Calculations on the scandium zirconium nitride Sc2ZrN in Immm, No. 71 with r2SCAN+rVV10 yield a crystal density of 4.45 g cm⁻³, a decomposition energy (negative if stable) of 112 meV atom⁻¹, a crystal binding energy relative to isolated atoms of 5.83 eV/atom and an electronic DOS g(EF) of 0.77 per eV per atom.
With DFT-PBEsol, we obtain for the zirconium vanadium telluride Zr27VTe26 in P-6m2, No. 187 a crystal density of 7.72 g cm⁻³, a decomposition energy (negative if stable) of 74 meV atom⁻¹ and an electronic DOS g(EF) of 0.28 per eV per atom.
With DFT (r2SCAN), we obtain for TaFe2B2 in Pmc21 a crystal density of 10.41 g cm⁻³, a decomposition energy (negative if stable) of 91 meV atom⁻¹, a crystal binding energy relative to isolated atoms of 6.34 eV/atom and an electronic DOS g(EF) of 0.41 per eV per atom.
Calculations on FeCoNi2 intermetallic in P4/mmm, No. 123 with DFT (r2SCAN) yield a crystal density of 8.87 g cm⁻³, a decomposition energy (negative if stable) of 23 meV atom⁻¹, a crystal binding energy relative to isolated atoms of 4.78 eV/atom and an electronic DOS g(EF) of 0.59 per eV per atom.
Calculations on the indium ruthenium vanadium oxide In12RuV3O28 in Imm2, No. 44 with DFT (r2SCAN) yield a crystal density of 6.52 g cm⁻³, a decomposition energy (negative if stable) of 60 meV atom⁻¹ and a crystal binding energy relative to isolated atoms of 4.82 eV/atom.
With r2SCAN+rVV10, we obtain for In4Se3 in Pnnm (no spin) a crystal density of 5.96 g cm⁻³ and a crystal binding energy relative to isolated atoms of 3.22 eV/atom.
With DFT (r2SCAN), we obtain for Ta48S24Cl in P-1 (no spin) a crystal density of 12.16 g cm⁻³, a crystal binding energy relative to isolated atoms of 6.86 eV/atom and an electronic DOS g(EF) of 0.318 per eV per atom.
Calculations on As4Se4 in P21/c, No. 14 with r2SCAN+D4 yield a crystal density of 4.68 g cm⁻³ and a decomposition energy (negative if stable) of 4 meV atom⁻¹. Experiment gives As4Se4 (P21/c) a density of 4.811 g/cm³ (monoclinic).
With DFT-PBEsol, we obtain for L12 Ni3Ge a crystal density of 9.43 g cm⁻³, a decomposition energy (negative if stable) of -50 meV atom⁻¹ and an electronic DOS g(EF) of 0.51 per eV per atom.
With r2SCAN+U+rVV10, we obtain for the barium vanadium oxide Ba2V3O9 in P21, No. 4 a crystal density of 4.66 g cm⁻³ and a decomposition energy (negative if stable) of 9 meV atom⁻¹.
With DFT (r2SCAN), we obtain for the calcium magnesium tin oxide Ca3MgSn2O8 in C2/c, No. 15 a crystal density of 4.60 g cm⁻³, a decomposition energy (negative if stable) of 134 meV atom⁻¹ and a crystal binding energy relative to isolated atoms of 5.21 eV/atom.
With DFT (r2SCAN), we obtain for ordered Cd0.25Zn0.75O in P3m1, No. 156 a crystal density of 6.04 g cm⁻³, a decomposition energy (negative if stable) of 56 meV atom⁻¹ and a crystal binding energy relative to isolated atoms of 3.59 eV/atom.